Computed values

Ta₄V₈H₅ [P6̄m2] / r²SCAN / mass per unit volume 9.74 g/cm³ / energy above the convex hull of competing phases 36 meV atom⁻¹ / cohesive energy of the solid 4.92 eV per atom / total density of states (TDOS) at EF 0.41 per eV per atom